Q: What does PET-OMAD-S+D3(BJ) (machine-learned potential) give for an ultrathin sheet of BiSbTe3 [R3m] (2 layers)?
A: The cleavage energy is 0.77 J/m².